Calculated properties

Calculations on Ti2TaW3 (P3m1) with MACE-MPA-0 (machine-learned potential) yield a C44 of 85.20 GPa, a Poisson's ratio (Hill) of 0.344, a vL (polycrystal) of 4.780 km/s, a transverse wave speed cT in a polycrystalline solid of 2.333 km/s and a θD^el of 306.5 K.
Calculations on RuPt2Li (P4/mmm) with PBEsol yield an intrinsic resistivity at 300 K of 12.4 μΩ cm.